We ran r2SCAN (on a learned potential's structures, which DFT didn't relax again where its forces were small, with any size correction from that potential's own relaxations) on clinopyroxene magnesium metagermanate and found that its copper interstitial migration energy along the most favorable pathway is 1.335 eV.